First-principles data

Q: What does r²SCAN+rVV10 give for Sr5GeSb2 in No. 62?
A: The number of 5p electrons per antimony atom in filled states is 4.9 and the mean energy of the filled antimony 5p states measured from the valence band edge is -1.38 eV.

Q: What does GW (G₀W₀@HSE06) give for TmH3 in No. 165 (remark: 4f levels left out)?
A: The computed energy gap is 0.98 eV.

Q: What does r²SCAN+U give for Cr2Zn2O7 in No. 8?
A: The elastic constant C46 is -2.7 GPa.

Q: What does r²SCAN+rVV10 give for IrSF in No. 160?
A: The minimum Ir–S interatomic distance is 2.24 Å and the minimum Ir–F interatomic distance is 2.27 Å.